DFT results

surface-fluorinated β-Ga2O3(010), 11.6 F nm⁻², reaction Ga* + F* + iPrOH(g) → Ga(OiPr)* + HF(g) at a top Ga atom (originally bonded to 3 F and 2 O), periodic surface cell, 1.37 nm² in area by rev-vdW-DF2//r²SCAN+rVV10 (remark: not checked against measurements; the surface is metastable, as it has a lower form) => reaction energy of the ligand's uptake -0.49 eV
Hf3As2 (Pnma), r2SCAN structure, axes b < c < a by LAK => product ρλ of resistivity and mean free path (constant mean free path, along a) 34.7 ×10⁻¹⁶ Ω m², product ρλ of resistivity and mean free path (constant mean free path, along b) 35.0 ×10⁻¹⁶ Ω m², product ρλ of resistivity and mean free path (constant mean free path, along c) 28.6 ×10⁻¹⁶ Ω m², product ρλ of resistivity and mean free path (constant mean free path, from the conductivity's mean over directions) 32.5 ×10⁻¹⁶ Ω m²
CHC on Ni(111), slab area 0.85 × 10⁻¹⁴ cm² per cell by rev-vdW-DF2 (remark: not checked against measurements) => mean formation energy per adsorbate (1.2 per nm², against CH4(g) and H2(g)) 2.53 eV, mean formation energy per adsorbate (2.4 per nm², against CH4(g) and H2(g)) 2.53 eV, mean formation energy per adsorbate (3.5 per nm², against CH4(g) and H2(g)) 2.58 eV, mean formation energy per adsorbate (4.7 per nm², against CH4(g) and H2(g)) 2.63 eV, mean formation energy per adsorbate (5.9 per nm², against CH4(g) and H2(g)) 2.87 eV, mean formation energy per adsorbate (7.1 per nm², against CH4(g) and H2(g)) 3.02 eV
zinc blende GeSi, Sn-on-Si substitution (Sn_Si), ordered model, charge q = 0, n_def = 1×10²⁰ cm⁻³ by PBEsol (partly with r²SCAN force constants) + T-matrix and Boltzmann transport (remark: the same calculation in r2SCAN missed its lab check; the real, disordered material conducts heat much less well) => lattice thermal conductivity at 300 K (free paths limited by boundaries to 20 nm) 7.87 W/(m K), lattice thermal conductivity at 300 K (free paths limited by boundaries to 100 nm) 16.3 W/(m K), lattice thermal conductivity at 300 K (free paths limited by boundaries to 1000 nm) 28.3 W/(m K)
PH3 adsorbed on bare α-Al2O3(0001), coverage 0.73 per nm², intact by r²SCAN+rVV10 => shortest bond from adsorbate P to surface Al 2.47 Å, largest change in P-H bond length on adsorption -0.012 Å
amorphous oxide of In and Zn in the atomic ratio 2:1, In atom (bonded to 6 O at 2.05 to 2.42 Å), undefected host, quenched structure no. 1 by r²SCAN with semicore states (remark: such values missed their lab check, which had only other elements; a learned potential made the glass) => quadrupole coupling C_Q of ¹¹⁵In -344 MHz
a bilayer of α-In2Se3 (fourfold side up) on α-In2Se3 (fourfold side down) sliding from AbBcA BaCcB to AbBcA CbAaC stacking, at -4% biaxial strain, sites lettered from the bottom, anions in capitals by DFT (LDA) (remark: the same calculation in r2SCAN+rVV10 missed its lab check; a layer's own planes slip at some shifts, so it may keep its form only by symmetry) => width of a shear domain wall (Frenkel-Kontorova model) 3.52 nm
Pd5SnP (#123), geometry optimized at the r²SCAN level by r²SCAN + Boltzmann transport with a constant relaxation time (remark: this method missed its lab check on Hall coefficients for a constant mean free path; the mean Hall coefficient's sign depends on the scattering that is assumed) => ordinary weak-field Hall coefficient at 295 K (negative if electron-like) (field along a) 1.92 ×10⁻¹⁰ m³/C, ordinary weak-field Hall coefficient at 295 K (negative if electron-like) (field along c) -1.02 ×10⁻¹⁰ m³/C, ordinary weak-field Hall coefficient at 295 K (negative if electron-like) (averaged over directions) 0.936 ×10⁻¹⁰ m³/C